{"formula": "alpha-tungsten trioxide", "sg": "P4/nmm, No. 129", "xc": "r²SCAN", "remark": "doubtful", "m_h* (harmonic average over directions) [m₀]": 1.623}
{"formula": "MgZn7O8", "sg": "Pm", "case": "+1.6% uniaxial strain along [010], other dimensions held", "xc": "PBE", "m_h* (harmonic average over directions) [m₀]": 0.538, "strain energy E_s [meV per atom]": 1.842, "uniaxial stress σ (positive in tension) [GPa]": 2.968}
{"formula": "AlNO4", "sg": "P3121, No. 152", "xc": "LAK", "remark": "doubtful", "m_h* (harmonic average over directions) [m₀]": 7.235}
{"formula": "NaKH2O2", "sg": "Pm, No. 6", "xc": "PBEsol", "remark": "doubtful", "m_h* (harmonic average over directions) [m₀]": 1.617}
{"formula": "CuMnO2", "sg": "P-1", "case": "at 4.5 GPa", "xc": "AM05", "remark": "doubtful", "m_h* (harmonic average over directions) [m₀]": 2.136}
{"formula": "InGa3Al2N6", "sg": "Cm, No. 8", "case": "+2% uniaxial strain along [010]", "xc": "RPBE", "m_h* (harmonic average over directions) [m₀]": 0.542}
{"formula": "CaGaGeH", "sg": "P3m1, No. 156", "case": "+2% biaxial strain in the (0001) plane, other dimensions held", "xc": "revPBE", "m_h* (harmonic average over directions) [m₀]": 0.121}
{"formula": "Ge2ZrTiO6", "sg": "P4mm", "xc": "LDA", "m_h* (harmonic average over directions) [m₀]": 0.618}
{"formula": "Bi3AsO7", "sg": "P-1", "case": "+1% biaxial strain in the (001) plane", "xc": "r²SCAN+rVV10", "remark": "doubtful", "m_h* (harmonic average over directions) [m₀]": 1.736}
{"formula": "YGaAl2N4", "sg": "P-42m, No. 111", "xc": "PBEsol", "m_h* (harmonic average over directions) [m₀]": 1.596}
{"formula": "Mg3Zn2CdS3Se3", "sg": "P31m", "case": "+2.4% uniaxial strain along [0001], other dimensions held", "xc": "PBEsol", "m_h* (harmonic average over directions) [m₀]": 0.334, "strain energy E_s [meV per atom]": 3.746, "uniaxial stress σ (positive in tension) [GPa]": 2.128}
{"formula": "Na2CO3", "sg": "C2/m", "case": "+1.5% biaxial strain in the (001) plane", "xc": "PBEsol+D3(BJ)", "remark": "doubtful", "m_h* (harmonic average over directions) [m₀]": 3.108}